DFT results

formula & space group & system & method & remark & result \\
\hline
Zr3Zn2In & P4/mmm & - & DFT-PBEsol & - & lowest optical phonon at the zone centre (negative if imaginary) 77.00 cm⁻¹ \\
InAlSb$_2$ & R3m, no. 160 & uniaxially strained by +1.6% along [11$\bar{2}$0] & HSEsol & - & computed smallest direct gap 0.853 eV \\
1T-HfSe2 & P-3m1 & +1.2% shear strain between [1-100] and [11-20] & r²SCAN+D3(BJ) & without LO-TO splitting & highest zone-center phonon 223 cm⁻¹ \\
RbMgH2F & P4/mmm & +1.5% uniaxial strain along [110] & DFT (r2SCAN) & - & mean transverse strain -0.171 % \\
CaMgBiI & R$\bar{3}$m, no. 166 & - & HISS+SOC & - & computed band gap 1.50 eV \\
Sn$_2$SeS$_3$ & R$\bar{3}$m, no. 166 & (0001) in-plane biaxial strain of -2.4% & DFT (r2SCAN) & - & lowest optical phonon at the zone centre (negative if imaginary) 58.15 cm⁻¹ \\
MnFe$_2$Co$_3$ & P4/mmm, no. 123 & (110) in-plane biaxial strain of +2.4% & TM & - & density of states within about 0.2 eV of the Fermi level 0.255 states/eV per atom; spin polarisation near the Fermi level 46.34 %; largest spin moment on one atom 3.286 μB \\
Rb2In4IClBr4 & Cmmm & - & hybrid DFT (HSE06) & - & hole mass (harmonic mean over directions) 0.533 m_e; highest zone-centre vibration of the computed cell 124.3 cm⁻¹ \\